Crystal	Method	Remark	Result
amorphous Se-Sb-Ge (36 at.% Sb and 21 at.% Ge, balance Se)	r2SCAN with HSE06's shift	a learned potential made the glass; this method failed a lab check: Tauc gap, between like materials	calculated Tauc gap 0.587 eV
amorphous (Al0.57B0.43)2O3	r2SCAN with HSE06's shift	a learned potential made the glass	calculated Tauc gap 6.610 eV; refractive index at 633 nm 1.597
amorphous silicon boron oxide (Si0.6B0.4O1.8)	r2SCAN with HSE06's shift	a learned potential made the glass	calculated Tauc gap 8.311 eV; refractive index at 633 nm 1.466
amorphous Ti90Zn10 oxide	r2SCAN with HSE06's shift	a learned potential made the glass	calculated Tauc gap 4.060 eV; refractive index at 633 nm 2.418
amorphous Se-Ge-Te (28 at.% Ge and 17 at.% Te, balance Se)	r2SCAN with HSE06's shift	a learned potential made the glass; this method failed a lab check: Tauc gap, between like materials	calculated Tauc gap 1.176 eV
amorphous Hf64La25Zr11 oxynitride with 34% N	r2SCAN with HSE06's shift	a learned potential made the glass	calculated Tauc gap 3.525 eV; refractive index at 633 nm 2.330
amorphous Hf78La14Si8 oxide	r2SCAN with HSE06's shift	a learned potential made the glass	calculated Tauc gap 5.577 eV; refractive index at 633 nm 2.028
amorphous Te-Sb-P (13 at.% Sb and 11 at.% P, balance Te)	r2SCAN with HSE06's shift	a learned potential made the glass; this method failed a lab check: Tauc gap, between like materials	calculated Tauc gap 0.447 eV
amorphous hafnium strontium aluminum oxide (Hf0.55Sr0.29Al0.16O1.63)	r2SCAN with HSE06's shift	a learned potential made the glass	calculated Tauc gap 5.596 eV; refractive index at 633 nm 1.921
amorphous Al32.3Zr10.2O34.5N23	r2SCAN with HSE06's shift	a learned potential made the glass	calculated Tauc gap 4.080 eV; refractive index at 633 nm 2.045
amorphous aluminum hafnium scandium silicon oxide (Al0.53Hf0.21Sc0.2Si0.06O1.635)	r2SCAN with HSE06's shift	a learned potential made the glass	calculated Tauc gap 5.821 eV; refractive index at 633 nm 1.855
amorphous Se-Ge-S (24 at.% Ge and 20 at.% S, balance Se)	r2SCAN with HSE06's shift	a learned potential made the glass; this method failed a lab check: Tauc gap, between like materials	calculated Tauc gap 1.932 eV
amorphous Al64Hf36 oxide	r2SCAN with HSE06's shift	a learned potential made the glass	calculated Tauc gap 5.910 eV; refractive index at 633 nm 1.853
amorphous Se-As (31 at.% As, balance Se)	r2SCAN with HSE06's shift	a learned potential made the glass; this method failed a lab check: Tauc gap, between like materials	calculated Tauc gap 1.555 eV
amorphous lanthanum tantalum silicon hafnium oxide (La0.44Ta0.25Si0.21Hf0.1O1.905)	r2SCAN with HSE06's shift	a learned potential made the glass	calculated Tauc gap 5.329 eV; refractive index at 633 nm 1.961
amorphous Nb-Te-O (cation ratio Nb:Te = 18:82)	r2SCAN with HSE06's shift	a learned potential made the glass	calculated Tauc gap 3.527 eV; refractive index at 633 nm 2.206